{"formula": "HfSi2O6", "sg": "C222", "case": "at 12 GPa", "xc": "DFT (PBE)", "remark": "doubtful", "average nearest-neighbor distance ⟨dNN⟩ [Å]": 1.648, "mean distance d_avg of the 4 nearest atoms from the Hf site [Å]": 1.948}
{"formula": "MoH", "sg": "P42/mmc", "case": "on the lattice of TiH", "xc": "DFT (PBE)", "average nearest-neighbor distance ⟨dNN⟩ [Å]": 1.868, "mean distance d_avg of the 4 nearest atoms from the Mo site [Å]": 1.868}